Calculated properties

[DFT-PBEsol] LuGaAl2O6 (space group Cm): calculated band gap Eg = 3.25 eV
[DFT (LDA)] Mo2S3Se (space group P3m1) (remark: doubtful: it includes the strain energy of another functional's geometry): E_f = -1.00 eV/atom
[DFT-PBE] Pd3Au3Sn2 (space group R-3m): length of lattice vector a = 4.600 angstrom, unit-cell parameter c = 23.73 angstrom, ρ = 13.15 g/cm^3, mean distance to the closest neighbouring atom = 2.780 angstrom
[HSE06@PBE] WMoTe4 (space group P-6m2), (0001) biaxial strain, ε = -0.8%: calculated Eg (direct) = 1.518 eV